Compound & Case & Functional & Remark & Bulk-referenced out-of-plane strain between cation planes 1 and 2 (labeled from the higher-vacuum-level side) [%] & Bulk-referenced out-of-plane strain between cation planes 2 and 3 (labeled from the higher-vacuum-level side) [%] & Bulk-referenced out-of-plane strain between cation planes 3 and 4 (labeled from the higher-vacuum-level side) [%] & Bulk-referenced out-of-plane strain between cation planes 4 and 5 (labeled from the higher-vacuum-level side) [%] & Bulk-referenced out-of-plane strain between cation planes 5 and 6 (labeled from the higher-vacuum-level side) [%] & Bulk-referenced out-of-plane strain between cation planes 6 and 7 (labeled from the higher-vacuum-level side) [%] \\
\hline
free-standing (100) slab of tetragonal (P42/nmc) Hf₀.₅Zr₀.₅O₂ with 8 cation layers & layered order with alternate Hf and Zr planes, 3.6 × 3.6 × 5.2 Å reference cell for indices, 1×2 in-plane repeat, no surface passivation & r2SCAN+rVV10 & this method missed its lab check; it may have no barrier to the lower form; only metastable & -17.6 & 11.8 & -6.3 & 7.8 & -9.2 & 19.0 \\